| Formula | Symmetry | System | Theory | Remark | Q_eff (Zr vacancy, ∥ c, 300 °C), formation plus migration [eV] | Arrhenius activation energy of Dc for the Si antisite-vacancy pair at 300 °C, including defect formation and migration [eV] | Effective activation energy of Zr interstitial diffusion along the c axis at 300 °C (formation + migration) [eV] |
|---|---|---|---|---|---|---|---|
| ZrSi | Cmcm | 0.2 at.% excess Si | r2SCAN + dilute-defect thermodynamics | this method missed its lab check on diffusion in compounds; a lower path may exist | 3.97 | 3.14 | 11.11 |